First-principles data

We ran PBE0@PBE on tetragonal Br₈CdHg₃ (P4̄2m) ((001) biaxial strain, ε = +2%) and found that its calculated energy gap is 3.28 eV.
When hexagonal Br₂MoN₂Ta (P6̄m2) is calculated with GGA-PBE, the DOS within ~0.2 eV of EF is 0.769 states/eV per atom.
We ran PET-OMat-S (machine-learned potential) on cubic Al₂Ir (Fm3̄m) and found that its lowest zone-centre optic mode frequency (negative when imaginary) is 231.1 cm⁻¹.
When In2GaAs3 (P3m1) (on the lattice of In2GaP3) is calculated with MACE-MPA-0 (machine-learned potential), the stiffness matrix element C44 is 17.58 GPa, the ν (Hill average) is 0.385, the polycrystalline longitudinal sound velocity is 4.437 km/s, the polycrystalline transverse sound velocity is 1.918 km/s and the Debye characteristic temperature from elastic data is 221.2 K.